Simulation summary

LC-ωPBE-D3(BJ)/SMD//B3LYP-D4 run on hydrolytic Si–O scission aided by H3PO4(aq) in the Si(OSiH3)(CH3)2-OSiH3 cluster representing a low-k SiCOH dielectric, 3 further explicit waters, etchant at 1 mol/L, direct path with no adduct (remark: this method missed its lab check) finished: Gibbs energy barrier at 25 °C (largest rise from the reactants or any minimum reached first) = 97.9 kJ/mol, log10 of the Eyring rate per bond in s⁻¹ (25 °C, 1 mol/L of etchant) = -4.4